First-principles data

r²SCAN predicts that Ca₄LaGa₅ (P4/mmm) has an interband part of Im ε(ω) at a photon energy of 0.5 eV of 47, an interband part of Im ε(ω) at a photon energy of 0.75 eV of 23, an interband part of Im ε(ω) at a photon energy of 1 eV of 22, an interband part of Im ε(ω) at a photon energy of 1.25 eV of 23, an interband part of Im ε(ω) at a photon energy of 1.5 eV of 24 and an interband part of Im ε(ω) at a photon energy of 2 eV of 16.

r²SCAN gives Ti₅Ru₄In (P4/mmm) an interband part of Im ε(ω) at a photon energy of 3 eV of 25 and an interband part of Im ε(ω) at a photon energy of 5 eV of 13.

r²SCAN gives Ca2Cu4ZnGa3 (P-4m2) an interband part of Im ε(ω) at a photon energy of 3 eV of 5.0 and an interband part of Im ε(ω) at a photon energy of 5 eV of 6.0.

r²SCAN predicts that La3Cu4Si4 (Immm) has an interband part of Im ε(ω) at a photon energy of 3 eV of 17 and an interband part of Im ε(ω) at a photon energy of 5 eV of 9.3.

r²SCAN predicts that YAuGa (C2/m) has an interband part of Im ε(ω) at a photon energy of 0.5 eV of 24, an interband part of Im ε(ω) at a photon energy of 0.75 eV of 37, an interband part of Im ε(ω) at a photon energy of 1 eV of 37, an interband part of Im ε(ω) at a photon energy of 1.25 eV of 27, an interband part of Im ε(ω) at a photon energy of 1.5 eV of 24 and an interband part of Im ε(ω) at a photon energy of 2 eV of 15.

r²SCAN predicts that Y3Ni4Zn7 (C2/m) has an interband part of Im ε(ω) at a photon energy of 3 eV of 11 and an interband part of Im ε(ω) at a photon energy of 5 eV of 5.4.

r²SCAN gives BaPd5Al2 (Immm) an interband part of Im ε(ω) at a photon energy of 3 eV of 12 and an interband part of Im ε(ω) at a photon energy of 5 eV of 4.2.

r²SCAN gives Ag₄Al₅ (Cm) an interband part of Im ε(ω) at a photon energy of 3 eV of 11 and an interband part of Im ε(ω) at a photon energy of 5 eV of 2.9.

r²SCAN predicts that NiSnS (P2₁3) has an interband part of Im ε(ω) at a photon energy of 0.5 eV of 9.7, an interband part of Im ε(ω) at a photon energy of 0.75 eV of 9.3, an interband part of Im ε(ω) at a photon energy of 1 eV of 19, an interband part of Im ε(ω) at a photon energy of 1.25 eV of 34, an interband part of Im ε(ω) at a photon energy of 1.5 eV of 25 and an interband part of Im ε(ω) at a photon energy of 2 eV of 19.

r²SCAN gives TlMo6Se8 (R-3) an interband part of Im ε(ω) at a photon energy of 3 eV of 13 and an interband part of Im ε(ω) at a photon energy of 5 eV of 12.

r²SCAN predicts that CaAg₇Zn₅ (Imm2) has an interband part of Im ε(ω) at a photon energy of 0.5 eV of 113, an interband part of Im ε(ω) at a photon energy of 0.75 eV of 61, an interband part of Im ε(ω) at a photon energy of 1 eV of 38, an interband part of Im ε(ω) at a photon energy of 1.25 eV of 35, an interband part of Im ε(ω) at a photon energy of 1.5 eV of 24 and an interband part of Im ε(ω) at a photon energy of 2 eV of 11.

r²SCAN gives LaFe₂Ni₃ (P6/mmm) an interband part of Im ε(ω) at a photon energy of 3 eV of 14 and an interband part of Im ε(ω) at a photon energy of 5 eV of 6.8.

r²SCAN predicts that Ni₂CuGa₂ (P4/mbm) has an interband part of Im ε(ω) at a photon energy of 3 eV of 12 and an interband part of Im ε(ω) at a photon energy of 5 eV of 11.

r²SCAN gives V₂GaN (R3m) an interband part of Im ε(ω) at a photon energy of 0.5 eV of 70, an interband part of Im ε(ω) at a photon energy of 0.75 eV of 37, an interband part of Im ε(ω) at a photon energy of 1 eV of 26, an interband part of Im ε(ω) at a photon energy of 1.25 eV of 27, an interband part of Im ε(ω) at a photon energy of 1.5 eV of 25 and an interband part of Im ε(ω) at a photon energy of 2 eV of 17.

r²SCAN predicts that SrIrGa₄ (Pmma) has an interband part of Im ε(ω) at a photon energy of 3 eV of 14 and an interband part of Im ε(ω) at a photon energy of 5 eV of 8.0.

r²SCAN predicts that Y₃Pd₃Al (Cmcm) has an interband part of Im ε(ω) at a photon energy of 0.5 eV of 100, an interband part of Im ε(ω) at a photon energy of 0.75 eV of 76, an interband part of Im ε(ω) at a photon energy of 1 eV of 42, an interband part of Im ε(ω) at a photon energy of 1.25 eV of 27, an interband part of Im ε(ω) at a photon energy of 1.5 eV of 21 and an interband part of Im ε(ω) at a photon energy of 2 eV of 12.

r²SCAN predicts that ZrNiAl₂ (Pnma) has an interband part of Im ε(ω) at a photon energy of 0.5 eV of 49, an interband part of Im ε(ω) at a photon energy of 0.75 eV of 47, an interband part of Im ε(ω) at a photon energy of 1 eV of 47, an interband part of Im ε(ω) at a photon energy of 1.25 eV of 37, an interband part of Im ε(ω) at a photon energy of 1.5 eV of 26 and an interband part of Im ε(ω) at a photon energy of 2 eV of 20.

r²SCAN predicts that Mg₈Ni₂In (C2/m) has an interband part of Im ε(ω) at a photon energy of 0.5 eV of 110, an interband part of Im ε(ω) at a photon energy of 0.75 eV of 81, an interband part of Im ε(ω) at a photon energy of 1 eV of 54, an interband part of Im ε(ω) at a photon energy of 1.25 eV of 36, an interband part of Im ε(ω) at a photon energy of 1.5 eV of 31 and an interband part of Im ε(ω) at a photon energy of 2 eV of 19.

r²SCAN predicts that NbV₂ (Fd-3m) has an interband part of Im ε(ω) at a photon energy of 3 eV of 18 and an interband part of Im ε(ω) at a photon energy of 5 eV of 12.

r2SCAN+rVV10 predicts that CaAsI (P2₁/m) has an interband part of Im ε(ω) at a photon energy of 3 eV of 4.5 and an interband part of Im ε(ω) at a photon energy of 5 eV of 6.7.

r²SCAN gives Sr2AgAu3In4 (P-4m2) an interband part of Im ε(ω) at a photon energy of 3 eV of 5.6 and an interband part of Im ε(ω) at a photon energy of 5 eV of 5.0.

r²SCAN predicts that La3Au2Ga3 (Cmcm) has an interband part of Im ε(ω) at a photon energy of 0.5 eV of 58, an interband part of Im ε(ω) at a photon energy of 0.75 eV of 40, an interband part of Im ε(ω) at a photon energy of 1 eV of 36, an interband part of Im ε(ω) at a photon energy of 1.25 eV of 30, an interband part of Im ε(ω) at a photon energy of 1.5 eV of 21 and an interband part of Im ε(ω) at a photon energy of 2 eV of 17.

r²SCAN gives Sr₄Ag (Pm-3m) an interband part of Im ε(ω) at a photon energy of 0.5 eV of 35, an interband part of Im ε(ω) at a photon energy of 0.75 eV of 27, an interband part of Im ε(ω) at a photon energy of 1 eV of 22, an interband part of Im ε(ω) at a photon energy of 1.25 eV of 19, an interband part of Im ε(ω) at a photon energy of 1.5 eV of 15 and an interband part of Im ε(ω) at a photon energy of 2 eV of 5.4.

r²SCAN predicts that SrCoGa₆ (P4/mmm) has an interband part of Im ε(ω) at a photon energy of 3 eV of 19 and an interband part of Im ε(ω) at a photon energy of 5 eV of 7.2.